## hydroxylated m-HfO$_{2}$($\bar{1}$11) with terminal and bridging OH coverages of 2.3 and 2.3 nm⁻², F atom (bonded to Ta, and to Hf of the surface; F-Ta 2.19 Å, F-surface Hf 2.10 Å) of intact adsorbed TaF5, coverage 0.76 per nm²
PBEsol ΔSCF on r2SCAN+rVV10 geometries results
remark: its lab check passed, but had no case like this; partly dissociated, with a bond stretched by over 18%; a bond of the surface opens
E$_{B}$(F 1s) (adsorbate-free surface E$_{vac}$ = 0, calibrated to one experimental line): 690.03 eV

## bare GaAs(110), F atom (bonded to C; 2.3 Å above the adsorbate-free surface's top heavy atom; one of 3 alike) of intact adsorbed hexafluoroacetylacetone (enol), coverage 0.74 per nm²
HSE06 ΔSCF on r2SCAN+rVV10 geometries results
remark: its lab check passed, but had no case like this
E$_{B}$(F 1s) (adsorbate-free surface E$_{vac}$ = 0, calibrated to one experimental line): 692.65 eV